Calculated properties

Calculations on PtSr2P (space group Amm2, no. 38) with r2SCAN yield a volume of 26.4 Å³/atom.
Calculations on GeSe2O6 (space group P21/c, no. 14) (ε_biax = -0.5% in the (100) plane) with PBEsol (remark: without LO-TO splitting) yield a highest Γ-point phonon frequency of 811 cm-1.
Calculations on Al2In2AsSb3 (space group P-4m2, no. 115) (in the unit cell of In2Al2PSb3) with r2SCAN yield a computed smallest valence-to-conduction band gap at the same k-point of 0.830 eV.
With HSE06, we obtain for In6Al2O (space group Fm-3m) (on the lattice of Sc6Al2O) a lowest zone-centre optic mode frequency (negative when imaginary) of -51.47 cm-1.
Calculations on Z-phase TaCrN (space group P4/nmm) (+1% biaxial strain in the (100) plane) with PBEsol (remark: without LO-TO splitting) yield a highest Γ-point phonon frequency of 585 cm-1.
With OFR2, we obtain for Hf3CdN4 (space group Pm-3m, no. 221) a near-Fermi-level density of states (DOS, window half-width ≈ 0.2 eV) of 0.159 states/eV per atom.
With LDA, we obtain for Ti4SbN2S (space group P-6m2, no. 187) (in the unit cell of Ti4AsN2S) a near-Fermi-level density of states (DOS, window half-width ≈ 0.2 eV) of 0.409 states/eV per atom.
Calculations on Zn3AgKO4 (space group Cm, no. 8) with HSE06 yield a computed energy gap of 1.74 eV.
Calculations on In4Ga2N3As3 (space group Pmm2, no. 25) with PET-OMAD-S (machine-learned potential) yield a K0 of 88 GPa.
Calculations on Tl2Al2SSe3 (space group P3m1, no. 156) (ε_biax = -1% in the (0001) plane) with GW (G0W0 from HSE06) yield a computed energy gap of 0.43 eV.
Calculations on ScCuSnS3 (space group Ama2) with PET-OMat-S (machine-learned potential) yield a volume of 20.1 Å³/atom.
Calculations on BiSbSeTe2 (space group P2/m, no. 10) (uniaxial strain ∥ [010]: +0.75%) with PET-OMAD-S+D3(BJ) (machine-learned potential) (remark: without LO-TO splitting) yield a highest Γ-point phonon frequency of 163 cm-1.
With r2SCAN+D3(BJ), we obtain for SnPtTe3S (space group P3m1, no. 156) (uniaxial strain ∥ [11-20]: -1%) (remark: without LO-TO splitting) a highest Γ-point phonon frequency of 253 cm-1.
Calculations on Pt2BaAs (space group I-42d, no. 122) (at 1 GPa) with HSE06 yield a computed energy gap of 0.00 eV.
With HSE06, we obtain for PdCsCl3 (space group C2/m, no. 12) a volume of 35.8 Å³/atom.
Calculations on Cu3In2GaTe6 (space group Cm) with HSEsol yield a computed energy gap of 0.00 eV.